Relaxed structures from a DFT study of interstitial O near the interface of amorphous HfO2 on amorphous In3GaZn2O8

They can include metastable forms and reference structures, such as a clean host or a free molecule. Learned potentials proposed many of the starting structures, and made any amorphous part.

A periodic cell (Ga10Hf40In30O161Zn20), relaxed in r2SCAN:
261
Lattice="11 0 0 0 11 0 0 0 26.6804" pbc="T T T"
O 4.251 5.813 0.299
In 1.728 9.266 0.265
O 5.053 0.036 0.575
O 3.498 8.298 0.75
Ga 0.825 4.086 0.759
O 10.501 5.394 0.923
In 9.618 1.841 0.957
Zn 5.037 1.891 1.143
O 0.458 7.753 1.112
O 6.995 5.341 1.403
Zn 6.926 7.443 1.436
O 7.406 9.651 1.468
O 8.877 7.353 1.581
In 9.614 9.397 1.803
O 0.573 2.617 1.923
O 0.693 10.195 1.914
In 1.853 0.953 2.043
O 1.943 5.051 1.993
In 4.843 9.535 2.019
In 3.652 6.522 2.139
Zn 7.211 0.422 2.266
In 8.87 5.27 2.337
Zn 5.941 4.126 2.421
Ga 0.732 6.447 2.423
O 9.223 0.408 2.483
O 3.549 2.16 2.46
O 6.434 2.282 2.52
O 9.131 3.205 2.756
O 5.389 7.623 2.753
O 3.112 10.415 2.982
Zn 3.027 3.813 3.313
O 2.108 7.336 3.318
O 4.611 5.025 3.441
O 5.784 10.731 3.556
O 10.496 5.916 3.672
In 1.514 9.242 3.722
Zn 4.236 0.87 3.869
O 10.25 9.082 3.894
Zn 7.749 2.438 3.981
In 10.985 3.388 3.988
O 7.873 5.614 4.234
O 0.691 1.264 4.25
In 9.933 0.125 4.521
In 5.769 6.575 4.664
In 9.228 7.367 4.678
O 1.844 3.953 4.794
O 7.274 8.1 4.848
O 7.998 0.692 4.95
In 6.635 9.943 5.331
O 3.486 1.356 5.515
O 9.767 3.634 5.632
O 7.027 3.091 5.684
O 3.831 6.908 5.657
O 1.837 9.297 5.767
Ga 8.065 4.644 5.859
In 1.528 1.145 6.234
In 2.598 5.268 6.229
O 4.732 9.708 6.32
O 6.305 5.512 6.367
O 10.652 0.031 6.511
Ga 3.349 8.462 6.519
O 9.88 7.936 6.555
Ga 4.244 0.403 6.921
Zn 5.479 3.579 6.877
In 7.61 1.423 6.968
Zn 0.309 9.158 6.982
O 7.458 10.345 7.206
O 5.553 1.563 7.421
O 8.814 5.307 7.436
O 3.813 4.237 7.504
O 0.987 5.53 7.458
In 10.562 3.966 7.664
O 2.712 0.28 7.902
O 0.842 2.249 7.913
Ga 9.123 7.045 7.936
O 9.069 2.315 8.076
Zn 6.335 6.051 8.184
O 2.83 8.076 8.245
In 10.296 0.566 8.557
O 7.513 7.542 8.739
O 6.321 4.067 8.796
O 0.479 9.752 8.85
Zn 1.457 6.71 8.965
In 7.011 9.655 9.092
O 10.394 7.008 9.276
Zn 5.411 1.294 9.436
Zn 2.114 1.917 9.354
In 2.626 9.768 9.521
In 4.3 4.442 9.565
O 4.973 10.362 9.58
O 7.281 1.188 9.7
O 9.035 10.012 9.717
In 8.001 3.336 9.754
O 10.022 4.219 9.788
O 5.256 6.413 9.837
O 3.973 2.42 9.88
O 2.631 5.626 10.212
Ga 10.488 8.782 10.236
O 10.415 1.188 10.509
O 2.302 0.429 10.736
O 1.332 8.014 10.672
Ga 9.77 5.884 10.759
In 6.985 7.045 11.015
In 3.736 7.165 11.127
O 1.635 2.935 11.162
O 7.976 5.23 11.162
O 6.653 9.085 11.175
In 8.52 0.538 11.252
O 9.134 7.633 11.319
In 10.59 3.008 11.602
O 3.549 9.14 11.569
Ga 5.149 10.108 11.564
Zn 0.747 0.358 11.83
O 8.478 2.665 11.767
In 3.549 1.899 11.926
O 10.772 9.669 12.039
O 4.056 4.059 12.072
In 2.018 4.757 12.082
O 10.854 5.224 12.141
O 5.429 0.873 12.225
O 5.389 6.757 12.558
In 1.316 8.326 12.748
Zn 8.008 4.176 12.897
O 10.8 1.461 13.141
O 2.585 6.567 13.114
In 9.107 8.771 13.087
O 8.076 10.69 13.061
Ga 4.957 5.093 13.268
O 2.61 0.992 13.572
O 5.208 9.84 13.679
O 6.373 4.098 13.826
O 10.686 7.483 13.835
O 1.182 3.873 13.903
Zn 5.845 8.028 14.026
O 7.703 7.698 14.089
Hf 6.351 0.414 14.223
Hf 10.938 5.554 14.313
Zn 3.365 10.354 14.312
O 9.187 4.525 14.385
O 2.251 8.766 14.574
Zn 9.765 0.655 14.663
Hf 1.156 1.995 14.691
O 4.289 5.293 14.998
O 5.2 1.929 15.097
Hf 3.093 7.003 15.309
O 8.06 0.458 15.411
O 0.47 10.898 15.366
Zn 8.266 6.725 15.589
O 10.402 2.375 15.656
O 1.451 5.875 15.71
O 4.87 7.969 15.718
Hf 5.782 3.91 15.791
O 2.421 2.355 16.23
O 9.976 5.934 16.201
O 5.845 10.751 16.189
O 3.107 10.671 16.282
O 7.463 2.836 16.404
Hf 9.269 3.837 16.411
O 6.905 5.48 16.392
Hf 1.345 9.712 16.703
Hf 4.316 1.159 16.824
O 2.346 7.826 17.115
O 7.634 7.964 17.078
Hf 5.801 8.942 17.23
Hf 7.799 0.945 17.33
O 4.538 3.428 17.337
O 10.75 8.29 17.395
Hf 0.629 6.398 17.543
O 0.181 4.088 17.566
O 9.491 10.707 17.685
Hf 2.12 3.332 17.923
O 9.255 2.107 18.241
O 8.68 4.689 18.189
O 5.947 1.339 18.316
Hf 7.112 6.018 18.352
Hf 9.041 8.83 18.368
O 2.186 5.321 18.506
O 5.335 7.407 18.502
O 7.23 10.082 18.547
O 1.283 10.646 18.509
O 3.361 1.739 18.594
O 4.533 9.934 18.58
O 0.934 2.155 19.14
Hf 10.506 0.586 19.238
O 6.02 4.761 19.281
Hf 5.147 3.028 19.403
Hf 10.087 3.699 19.409
O 10.772 5.897 19.494
O 8.391 7.185 19.495
Hf 3.781 8.204 19.588
O 1.685 7.732 19.844
O 10.037 9.474 20.038
Hf 2.495 0.718 20.114
Hf 5.954 10.842 20.052
O 3.306 4.062 20.152
O 6.73 2.445 20.55
Hf 1.686 5.694 20.532
O 9.825 1.963 20.693
O 8.713 4.518 20.706
O 4.492 1.135 20.757
O 2.767 9.797 20.833
O 3.823 6.702 20.917
O 0.638 0.213 21.026
O 0.457 4.014 21.04
O 5.144 9.158 20.981
Hf 9.372 6.342 21.116
O 4.266 3.829 21.249
Hf 0.77 9.078 21.193
O 7.388 10.716 21.392
O 2.306 1.967 21.773
O 0.154 6.999 21.895
Hf 7.47 3.521 21.972
Hf 0.304 2.181 22.082
O 8.086 7.615 22.068
O 6.364 5.219 22.406
O 2.241 5.547 22.484
Hf 4.372 5.707 22.622
Hf 8.3 9.531 22.612
Hf 4.133 2.117 22.734
Hf 3.937 9.204 22.656
O 10.3 9.406 22.806
O 2.022 8.549 22.853
O 8.879 5.386 23.072
O 4.224 0.073 23.184
O 6.195 2.359 23.265
O 8.903 2.641 23.25
O 5.008 7.561 23.384
O 0.639 0.682 23.749
O 4.082 3.984 23.687
Hf 1.325 6.83 23.723
O 0.43 3.258 23.833
Hf 7.309 6.626 23.794
O 8.667 10.936 24.233
O 7.45 8.666 24.26
Hf 9.721 4.218 24.544
Hf 7.553 1.695 24.646
O 3.226 1.832 24.637
O 3.001 6.287 24.746
Hf 10.549 10.247 24.694
O 10.988 5.893 24.929
O 3.705 9.239 24.923
O 6.154 0.175 24.952
O 5.747 5.79 24.965
O 0.611 8.481 25.239
Hf 1.166 1.904 25.292
Hf 4.142 0.134 25.353
O 8.045 3.492 25.483
O 8.441 6.233 25.49
Hf 3.871 4.31 25.638
Hf 4.506 7.433 25.644
Hf 7.355 9.895 26.055
O 10.856 0.57 26.216
O 10.591 3.131 26.21
O 9.346 9.162 26.247
O 2.155 3.548 26.284
Zn 6.801 4.717 26.274
Hf 10.074 7.113 26.357
O 5.293 3.207 26.464
O 6.126 8.273 26.483
O 2.386 0.329 26.572
O 7.956 0.954 26.628

A periodic cell (Ga10Hf40In30O161Zn20), relaxed in r2SCAN:
261
Lattice="11 0 0 0 11 0 0 0 26.6804" pbc="T T T"
O 4.378 5.776 0.346
In 1.738 9.263 0.288
O 5.088 0.026 0.533
O 3.494 8.28 0.74
Ga 0.833 4.096 0.763
O 10.515 5.411 0.942
In 9.625 1.851 0.961
Zn 5.079 1.885 1.111
O 0.419 7.794 1.146
O 7.019 5.307 1.427
Zn 6.91 7.393 1.431
O 7.424 9.681 1.493
O 8.857 7.356 1.597
In 9.616 9.404 1.806
O 0.589 2.625 1.932
O 0.699 10.225 1.916
In 1.881 0.966 2.003
O 1.955 5.069 1.987
In 4.873 9.519 1.974
In 3.663 6.526 2.126
Zn 7.226 0.427 2.321
O 3.575 2.167 2.434
In 8.888 5.271 2.356
Ga 0.738 6.461 2.427
O 9.239 0.422 2.489
O 6.438 2.283 2.525
Zn 5.936 4.128 2.455
O 9.146 3.206 2.768
O 5.398 7.619 2.769
O 3.13 10.417 2.94
Zn 3.032 3.813 3.297
O 2.119 7.351 3.312
O 4.608 5.028 3.466
O 5.78 10.716 3.558
O 10.509 5.927 3.685
In 1.532 9.261 3.711
Zn 4.239 0.865 3.846
O 10.259 9.091 3.897
Zn 7.762 2.45 3.983
In 10.996 3.38 3.996
O 7.883 5.617 4.246
O 0.694 1.269 4.266
In 9.941 0.129 4.523
In 5.768 6.578 4.67
In 9.236 7.377 4.678
O 1.856 3.953 4.787
O 8 0.691 4.944
O 7.281 8.094 4.882
In 6.634 9.94 5.331
O 3.49 1.344 5.499
O 9.774 3.635 5.639
O 7.036 3.094 5.686
O 3.832 6.908 5.671
O 1.845 9.31 5.764
Ga 8.072 4.648 5.864
In 1.532 1.14 6.236
In 2.602 5.264 6.223
O 4.739 9.703 6.334
O 6.305 5.508 6.372
O 10.65 0.029 6.519
Ga 3.348 8.463 6.521
O 9.892 7.93 6.561
Ga 4.249 0.404 6.907
Zn 5.483 3.581 6.873
In 7.617 1.423 6.961
Zn 0.315 9.16 6.979
O 7.462 10.348 7.209
O 5.558 1.563 7.418
O 8.814 5.303 7.449
O 3.813 4.228 7.503
O 0.996 5.52 7.464
In 10.565 3.962 7.666
O 2.723 0.285 7.901
O 0.841 2.244 7.918
Ga 9.129 7.042 7.94
O 9.067 2.311 8.086
Zn 6.341 6.052 8.183
O 2.828 8.076 8.25
In 10.296 0.56 8.561
O 7.52 7.541 8.747
O 6.323 4.066 8.802
O 0.484 9.747 8.856
Zn 1.458 6.706 8.964
In 7.016 9.656 9.094
Zn 2.122 1.913 9.347
O 10.398 7.002 9.284
Zn 5.412 1.288 9.425
In 2.631 9.77 9.516
In 4.303 4.44 9.559
O 4.973 10.357 9.589
O 7.28 1.18 9.713
O 9.04 10.007 9.727
In 7.999 3.33 9.759
O 10.024 4.217 9.793
O 5.259 6.413 9.834
O 3.978 2.418 9.877
O 2.635 5.622 10.218
Ga 10.495 8.777 10.242
O 10.416 1.177 10.517
O 2.302 0.429 10.729
O 1.333 8.002 10.684
Ga 9.775 5.88 10.769
In 6.99 7.041 11.013
In 3.739 7.167 11.119
O 1.639 2.929 11.174
O 7.982 5.228 11.174
O 6.658 9.081 11.178
In 8.52 0.531 11.263
O 9.142 7.628 11.328
In 10.59 3.005 11.585
O 3.546 9.137 11.576
Ga 5.151 10.101 11.569
Zn 0.752 0.353 11.833
O 8.481 2.662 11.774
In 3.558 1.89 11.917
O 4.06 4.05 12.076
In 2.025 4.754 12.086
O 10.78 9.666 12.052
O 5.435 0.868 12.233
O 10.856 5.211 12.156
O 5.384 6.748 12.554
In 1.319 8.319 12.757
Zn 8.02 4.172 12.909
O 10.793 1.47 13.146
O 2.58 6.561 13.14
In 9.112 8.764 13.096
O 8.085 10.681 13.076
Ga 4.963 5.084 13.267
O 2.607 0.957 13.543
O 5.209 9.828 13.671
O 6.382 4.1 13.834
O 10.69 7.47 13.845
O 1.218 3.883 13.922
Zn 5.842 8.019 14.019
O 7.701 7.693 14.093
Hf 6.356 0.407 14.222
Hf 10.945 5.546 14.327
Zn 3.374 10.333 14.309
O 9.193 4.523 14.41
O 2.239 8.754 14.596
Zn 9.77 0.685 14.686
Hf 1.173 1.987 14.653
O 4.282 5.281 14.996
O 5.222 1.918 15.109
Hf 3.091 6.985 15.315
O 8.061 0.515 15.416
O 0.467 10.909 15.362
Zn 8.253 6.721 15.598
O 10.471 2.419 15.694
O 4.86 7.951 15.711
Hf 5.782 3.909 15.8
O 1.445 5.875 15.754
O 2.479 2.252 16.181
O 9.975 5.956 16.213
O 5.856 10.725 16.169
O 3.125 10.636 16.279
O 7.472 2.86 16.424
Hf 9.274 3.843 16.442
O 6.897 5.482 16.414
Hf 1.353 9.73 16.69
Hf 4.325 1.146 16.83
O 7.632 7.958 17.085
O 2.336 7.823 17.155
Hf 5.797 8.929 17.219
Hf 7.789 0.969 17.341
O 4.547 3.41 17.331
O 10.719 8.31 17.378
O 0.225 4.18 17.608
Hf 0.577 6.463 17.552
O 9.466 10.729 17.69
Hf 2.082 3.301 17.809
O 9.268 2.147 18.221
O 8.697 4.715 18.208
O 5.921 1.303 18.291
O 2.514 5.424 18.319
Hf 7.105 6.023 18.372
Hf 9.009 8.853 18.389
O 5.327 7.406 18.498
O 4.508 9.926 18.55
O 7.217 10.066 18.549
O 1.28 10.671 18.488
O 3.349 1.792 18.622
O 0.901 2.175 19.095
Hf 10.501 0.613 19.225
O 6.015 4.758 19.306
Hf 5.155 3.003 19.434
Hf 10.112 3.725 19.439
O 2.711 4.46 19.449
O 10.81 5.894 19.491
O 8.392 7.192 19.512
Hf 3.714 8.206 19.526
O 1.607 7.768 19.826
O 10.03 9.504 20.028
Hf 5.927 10.799 20.049
Hf 2.489 0.719 20.113
O 6.802 2.345 20.442
O 4.489 1.085 20.738
O 9.824 1.984 20.69
O 8.712 4.528 20.725
Hf 1.593 5.823 20.696
O 3.704 6.598 20.752
O 2.741 9.788 20.812
O 5.098 9.091 20.946
O 0.629 0.235 21.021
O 0.424 4.055 21.121
Hf 9.344 6.358 21.171
Hf 0.732 9.116 21.22
O 4.479 3.696 21.265
O 7.335 10.679 21.415
O 2.296 2.01 21.723
Hf 7.45 3.444 21.906
O 0.143 7.016 21.904
Hf 0.299 2.193 22.096
O 8.064 7.635 22.088
Hf 4.457 5.511 22.317
O 6.476 5.224 22.404
O 2.274 5.651 22.577
Hf 4.149 2.174 22.69
Hf 3.92 9.178 22.652
Hf 8.244 9.543 22.669
O 10.258 9.417 22.82
O 1.989 8.591 22.865
O 4.212 0.073 23.147
O 8.947 5.455 23.1
O 6.201 2.361 23.248
O 8.894 2.66 23.225
O 4.845 7.413 23.316
O 0.621 0.695 23.744
O 4.031 4.068 23.689
O 0.44 3.267 23.847
Hf 7.313 6.61 23.815
Hf 1.362 6.893 23.861
O 8.649 10.95 24.248
O 7.329 8.67 24.278
Hf 9.734 4.234 24.539
O 3.218 1.854 24.601
Hf 7.55 1.719 24.657
Hf 10.531 10.27 24.71
O 6.154 0.208 24.933
O 3.768 9.23 24.886
O 5.784 5.811 24.997
O 10.962 5.92 24.951
O 2.827 6.332 25.074
Hf 4.145 0.15 25.299
Hf 1.181 1.914 25.29
O 0.601 8.519 25.265
O 8.057 3.519 25.474
O 8.427 6.261 25.519
Hf 4.52 7.402 25.604
Hf 3.864 4.336 25.652
Hf 7.305 9.922 26.095
O 10.859 0.588 26.223
O 10.601 3.149 26.219
O 9.307 9.171 26.238
O 2.175 3.523 26.315
Zn 6.782 4.695 26.301
O 5.302 3.172 26.396
Hf 10.046 7.127 26.381
O 2.399 0.319 26.54
O 7.95 0.981 26.63
O 6.071 8.31 26.566

A periodic cell (Ga10Hf40In30O161Zn20), relaxed in r2SCAN:
261
Lattice="11 0 0 0 11 0 0 0 26.6804" pbc="T T T"
O 4.337 5.787 0.343
In 1.708 9.281 0.267
O 5.065 0.038 0.519
O 3.454 8.291 0.736
Ga 0.811 4.112 0.751
O 10.496 5.43 0.933
In 9.6 1.868 0.955
Zn 5.069 1.902 1.089
O 0.388 7.816 1.142
O 6.99 5.323 1.435
Zn 6.891 7.413 1.43
O 7.401 9.689 1.495
O 8.836 7.368 1.607
In 9.599 9.415 1.801
O 0.573 2.64 1.924
O 0.685 10.241 1.91
In 1.869 0.979 1.986
O 1.932 5.08 1.981
In 4.856 9.528 1.958
In 3.645 6.539 2.127
Zn 7.21 0.442 2.301
In 8.869 5.279 2.344
O 3.563 2.181 2.414
Ga 0.716 6.475 2.413
O 9.225 0.432 2.483
O 6.411 2.291 2.531
Zn 5.921 4.136 2.465
O 9.129 3.214 2.762
O 5.375 7.632 2.772
O 3.121 10.434 2.931
Zn 3.014 3.823 3.275
O 2.097 7.358 3.309
O 4.59 5.037 3.469
O 5.772 10.724 3.548
O 10.499 5.923 3.677
In 1.528 9.273 3.698
Zn 4.238 0.884 3.822
O 10.255 9.099 3.893
Zn 7.753 2.447 3.977
In 10.992 3.391 3.98
O 7.878 5.611 4.244
O 0.695 1.274 4.257
In 9.944 0.136 4.511
In 5.77 6.576 4.665
In 9.235 7.379 4.665
O 1.856 3.942 4.782
O 8.002 0.688 4.94
O 7.282 8.09 4.873
In 6.636 9.94 5.31
O 3.501 1.35 5.489
O 9.78 3.623 5.634
O 7.051 3.083 5.693
O 3.836 6.898 5.664
O 1.857 9.315 5.755
Ga 8.081 4.642 5.859
In 1.545 1.134 6.22
In 2.626 5.242 6.213
O 4.747 9.694 6.319
O 6.314 5.502 6.368
O 10.661 0.025 6.512
Ga 3.355 8.457 6.507
O 9.908 7.915 6.551
Ga 4.264 0.399 6.883
Zn 5.501 3.565 6.869
In 7.643 1.404 6.959
Zn 0.322 9.155 6.961
O 7.474 10.327 7.194
O 5.58 1.542 7.41
O 8.829 5.286 7.447
O 3.833 4.21 7.505
O 1.02 5.495 7.456
In 10.582 3.943 7.651
O 2.749 0.279 7.895
O 0.863 2.226 7.917
Ga 9.163 7.022 7.934
O 9.092 2.288 8.092
Zn 6.371 6.038 8.177
O 2.858 8.06 8.244
In 10.34 0.551 8.561
O 6.354 4.048 8.802
O 7.556 7.518 8.753
O 0.522 9.732 8.844
Zn 1.492 6.686 8.945
In 7.052 9.628 9.08
Zn 2.162 1.895 9.335
O 10.443 6.977 9.269
Zn 5.441 1.246 9.408
In 2.672 9.758 9.505
In 4.34 4.419 9.559
O 5.011 10.316 9.594
O 7.309 1.138 9.702
O 9.082 9.98 9.712
In 8.02 3.304 9.764
O 10.05 4.19 9.782
O 5.293 6.398 9.827
O 4.022 2.392 9.87
O 2.667 5.606 10.212
Ga 10.542 8.757 10.228
O 10.46 1.135 10.535
O 2.343 0.409 10.723
O 1.369 7.988 10.68
Ga 9.813 5.848 10.755
In 7.02 7.013 11.014
In 3.763 7.16 11.096
In 8.549 0.479 11.242
O 1.678 2.901 11.157
O 8.028 5.203 11.195
O 6.731 9.074 11.191
O 9.189 7.6 11.293
In 10.627 2.984 11.564
O 3.589 9.121 11.586
Ga 5.202 10.069 11.575
Zn 0.801 0.335 11.843
O 8.513 2.612 11.762
In 3.616 1.864 11.904
O 4.11 4.03 12.06
In 2.068 4.727 12.073
O 10.883 5.168 12.15
O 10.819 9.647 12.076
O 5.511 0.845 12.219
O 5.396 6.754 12.533
In 1.341 8.281 12.757
Zn 8.116 4.117 12.936
In 9.15 8.653 13.08
O 8.245 10.635 13.11
O 10.818 1.506 13.183
Ga 5.005 5.083 13.246
O 2.59 6.533 13.156
O 2.664 0.898 13.512
O 5.279 9.821 13.676
O 6.461 4.153 13.802
O 10.717 7.391 13.833
O 1.29 3.84 13.884
Zn 5.861 7.992 14.032
O 7.715 7.603 14.063
Hf 6.403 0.433 14.218
Hf 10.992 5.458 14.334
Zn 3.437 10.28 14.319
Zn 9.757 0.407 14.431
O 9.366 4.24 14.443
Hf 1.256 1.94 14.632
O 2.24 8.742 14.592
O 4.309 5.286 14.968
O 5.3 1.925 15.051
Hf 3.083 6.956 15.313
O 0.433 10.939 15.33
O 8.133 0.662 15.36
Zn 8.242 6.737 15.648
O 4.827 7.977 15.694
Hf 5.855 3.936 15.774
O 1.444 5.835 15.793
O 2.683 2.294 16.051
O 0.088 2.646 16.161
O 9.95 5.917 16.173
O 5.936 10.763 16.169
O 3.121 10.667 16.263
O 7.543 2.908 16.412
O 6.835 5.554 16.427
Hf 9.375 3.822 16.538
Hf 1.349 9.748 16.683
Hf 4.349 1.208 16.806
O 2.293 7.876 17.147
O 7.597 8.005 17.054
Hf 5.753 8.954 17.221
Hf 7.755 0.993 17.301
O 4.764 3.359 17.318
O 10.661 8.353 17.348
Hf 1.706 3.071 17.635
Hf 0.537 6.514 17.572
O 9.383 10.755 17.7
O 0.148 4.385 17.835
O 9.255 2.187 18.203
O 8.629 4.748 18.198
O 5.91 1.294 18.31
Hf 7.019 6.05 18.397
Hf 8.951 8.859 18.394
O 3.249 1.841 18.541
O 2.373 5.765 18.518
O 5.272 7.425 18.472
O 4.455 9.94 18.535
O 1.215 10.697 18.456
O 7.162 10.046 18.572
O 0.792 2.123 19.12
O 2.471 4.435 19.149
Hf 10.4 0.594 19.269
Hf 5.104 3.033 19.406
O 5.946 4.814 19.373
Hf 9.995 3.776 19.52
O 8.287 7.238 19.521
Hf 3.644 8.216 19.511
O 10.687 6.04 19.568
O 1.54 7.849 19.855
O 9.976 9.527 20.032
Hf 5.875 10.807 20.039
Hf 2.44 0.745 20.073
O 6.745 2.41 20.443
Hf 1.543 5.825 20.605
O 4.431 1.128 20.685
O 9.739 1.999 20.714
O 3.664 6.621 20.735
O 8.623 4.602 20.751
O 2.702 9.832 20.809
O 5.049 9.101 20.929
O 0.58 0.252 21.017
O 0.365 4.067 21.099
O 4.37 3.732 21.231
Hf 9.291 6.434 21.187
Hf 0.696 9.141 21.246
O 7.275 10.727 21.42
O 2.239 2.022 21.698
Hf 7.377 3.481 21.927
O 0.099 7.055 21.94
Hf 0.254 2.201 22.096
O 7.989 7.691 22.101
Hf 4.393 5.532 22.291
O 6.414 5.249 22.424
O 2.228 5.672 22.522
Hf 3.887 9.202 22.64
Hf 4.092 2.203 22.662
Hf 8.174 9.595 22.688
O 10.186 9.454 22.827
O 1.955 8.623 22.875
O 4.19 0.098 23.123
O 8.897 5.502 23.113
O 8.829 2.7 23.239
O 6.141 2.391 23.253
O 4.81 7.438 23.313
O 0.567 0.716 23.736
O 3.981 4.087 23.672
O 0.394 3.286 23.833
Hf 7.256 6.645 23.819
Hf 1.32 6.896 23.819
O 7.268 8.708 24.295
O 8.599 10.992 24.268
Hf 9.691 4.261 24.534
O 3.162 1.866 24.567
Hf 7.493 1.761 24.674
Hf 10.48 10.288 24.713
O 6.114 0.238 24.929
O 10.929 5.938 24.944
O 3.734 9.26 24.882
O 5.743 5.835 25.007
O 2.799 6.342 25.044
Hf 4.11 0.179 25.278
Hf 1.142 1.934 25.279
O 0.555 8.537 25.257
O 8.029 3.551 25.498
O 8.383 6.302 25.526
Hf 3.835 4.358 25.634
Hf 4.473 7.423 25.599
Hf 7.257 9.947 26.101
O 10.826 0.606 26.223
O 10.572 3.169 26.212
O 9.265 9.193 26.238
O 2.149 3.538 26.3
Zn 6.745 4.731 26.306
O 5.278 3.175 26.358
Hf 10.018 7.148 26.369
O 2.37 0.344 26.529
O 7.901 1.01 26.65
O 6.022 8.332 26.581
